rVV10 gives trigonal HfTaS₂Se₂ [P-3m1] a near-Fermi-level density of states (DOS, window half-width ≈ 0.2 eV) of 0.432 states/eV per atom, a Hill-averaged shear modulus GH of 26.45 GPa, a VRH-averaged elastic modulus E of 65.28 GPa, a stiffness matrix element C11 of 130.1 GPa, a stiffness matrix element C12 of 27.57 GPa and a stiffness matrix element C13 of 12.25 GPa.
DD-RSH-CAM predicts that cubic Ba₃SnO₅ [P-43m] has a calculated band-gap energy of 3.84 eV.
r2SCAN gives HgZnSeTe [Pmn21] (-1% uniaxial strain along [100]) a near-Fermi-level density of states (DOS, window half-width ≈ 0.2 eV) of 0.017 states/eV per atom, a strain energy of 0.447 meV/atom and a uniaxial stress (tension positive) of -0.479 GPa.
PET-MAD-S 1.6 (machine-learned potential) predicts that tetragonal Al₅PSb₄ [I-4] (at 1.5 GPa) has a volume of 26.7 Å^3/atom.
PBEsol gives hexagonal Ba₂SrBr₆ [P-62m] a stiffness matrix element C13 of 23.67 GPa, a stiffness matrix element C33 of 45.95 GPa, a stiffness matrix element C44 of 17.68 GPa, a Poisson's ratio (Hill) of 0.310, a vL (polycrystal) of 3.271 km/s and a shear sound speed (polycrystalline) of 1.716 km/s.
r2SCAN+D3(BJ) gives MgV2O2F8 [C2/m] (-1% biaxial strain in the (001) plane) a volume of 13.6 Å^3/atom.
HSE06+D3 gives orthorhombic OsCl₄ [Cmmm] a d_max from Cl to its first coordination shell of 2.375 Å.
MACE-MPA-0 (machine-learned potential) gives hexagonal Sr₃Ir [P6₃22] a Hill-averaged shear modulus GH of 11.39 GPa, a VRH-averaged elastic modulus E of 29.44 GPa, a stiffness matrix element C11 of 36.05 GPa, a stiffness matrix element C12 of 15.91 GPa, a stiffness matrix element C13 of 17.39 GPa and a stiffness matrix element C33 of 39.46 GPa.
LDA gives hexagonal Co₃Pt [P-6m2] a volume of 11.5 Å^3/atom.
SevenNet-l3i5 (machine-learned potential) gives Nb2TaMo [Fm-3m] a volume of 17.5 Å^3/atom.
HSE06 gives tetragonal Cu₃CS₄ [I-42m] a near-Fermi-level density of states (DOS, window half-width ≈ 0.2 eV) of 0.563 states/eV per atom.
SOGGA predicts that tetragonal Ni₃Ir₄ [I4/mmm] (remark: doubtful: it includes the strain energy of another functional's geometry) has a formation energy of 0.04 eV per atom.